Calculated properties

bare, unpassivated (0001) surface of the α polymorph of Al2O3, surface Al atom (bonded to 6 O, and to Si of the adsorbate; 1.2 Å below the adsorbate-free surface's top heavy atom) beside reacted SiBr4 (split into Br3Si (on Al and O) and Br (on Al)), coverage 0.73 per nm² / r2SCAN+rVV10 (remark: other products may be lower) / shortest Al–O bond length: 1.81 angstrom / maximum Al–O bond length: 1.94 angstrom / length of the Al-Si bond to the adsorbed species: 2.42 angstrom